{"compound": "U3Si(101) surface", "space_group": "#140", "system": "9.7 Å thick", "method": "HSE06", "N(E) within ~0.2 eV of EF [states/eV per atom]": 1.009}
{"compound": "HfCo4As2", "space_group": "P42/mnm", "system": "(100) surface, 10.4 Å film", "method": "r2SCAN", "N(E) within ~0.2 eV of EF [states/eV per atom]": 0.518, "near-EF spin polarization [%]": -32.05, "max. atomic spin moment ms [μB]": 2.062}
{"compound": "ZrCuSn(11-20) surface", "space_group": "#187", "system": "8.8 Å thick", "method": "r2SCAN", "N(E) within ~0.2 eV of EF [states/eV per atom]": 0.541}
{"compound": "TaNb4Si3(100) surface", "space_group": "#140", "system": "10.0 Å thick", "method": "r2SCAN", "N(E) within ~0.2 eV of EF [states/eV per atom]": 0.741}
{"compound": "ZrTiPd(100) surface", "space_group": "#129", "system": "7.9 Å thick", "method": "BEEF-vdW", "remark": "doubtful: the average over energy may be far from the value at the Fermi level itself, and can even change the other way", "N(E) within ~0.2 eV of EF [states/eV per atom]": 1.190}
{"compound": "ScZr2Zn6(10-10) surface", "space_group": "#191", "system": "19.2 Å thick", "method": "HSE06", "N(E) within ~0.2 eV of EF [states/eV per atom]": 0.658}
{"compound": "CoSeS", "space_group": "#156", "system": "isolated sheet, 3-layer", "method": "r2SCAN+rVV10", "N(E) within ~0.2 eV of EF [states/eV per atom]": 0.593}
{"compound": "FeCoPt(110) surface", "space_group": "#107", "system": "3.8 Å thick", "method": "HSE06", "remark": "doubtful: the cells may be in different spin or electronic states, so their differences needn't come from the stated change", "N(E) within ~0.2 eV of EF [states/eV per atom]": 0.332, "near-EF spin polarization [%]": -11.47, "max. atomic spin moment ms [μB]": 3.603}